Computed values

When TiNbMo3Al3 (Pmm2) is calculated with LDA, the density of states within about 0.2 eV of the Fermi level is 0.688 states/eV per atom.
We ran rev-vdW-DF2 on monoclinic Ta2Te3 (C2/m, #12) and found that its density of states within about 0.2 eV of the Fermi level is 0.468 states/eV per atom.